Mn2Li3AsTe2 [P4/nmm, tetragonal] by r2SCAN+rVV10 -> site magnetic moment (max.) 4.11 μ_B, magnetisation μ0M 0.00 T, energy by which FM order is favored over the best competing order -369 meV per magnetic atom